1. Rh (#225), kink in the [1-10]-oriented step on the (110) surface, from the unreconstructed (15 17 -3) vicinal surface, kink spacing 8.0 Å, terrace width 10.1 Å: PBEsol kink relaxation energy (unrelaxed minus relaxed) 11 meV, number of missing neighbors within 3.20 Å per kink, in excess of those of the straight step 1